First-principles data

According to DFT-r2SCAN, HfZr2Ni4Ge4 (Immm) has a heat of formation of -0.72 eV/atom.
At the BLYP level, Ti3WCu2 (P4/mmm) shows a heat of formation of -0.09 eV/atom.
According to DFT-HSE06, La2NiPdZn (Imm2) has a heat of formation of -0.58 eV/atom.
According to PET-MAD-S 1.6 (machine-learned potential), ordered ZnHf0.5Zr0.5N2 (P2/m) has a heat of formation of -1.11 eV/atom.